First-principles data

According to DFT-HSE06, Tc on the Si site in zinc-blende Si₀.₅Ge₀.₅ (space group F4̄3m, #216) (an ordered alloy, charge 0, spin 1/2, about D2d symmetry, nucleus: Ge with 3 Si at 2.40 to 2.41 Å and 1 Tc at 2.42 Å, 2.42 Å from the atom with the most spin, mean of 4 alike) (remark: the isotropic part lacks core polarization) has a germanium-73 hyperfine tensor eigenvalue closest to zero of 17.1 MHz, an intermediate-magnitude principal value of the ⁷³Ge hyperfine tensor of 17.8 MHz and a germanium-73 hyperfine interaction along the principal axis of strongest coupling of 22.3 MHz.